BaTb2PdO5 in P4/mbm
functional: r²SCAN
remark: 4f levels left out
calculated electronic band gap: 2.55 eV

K2SrUTe4 in P2/m
functional: HSE
calculated electronic band gap: 1.54 eV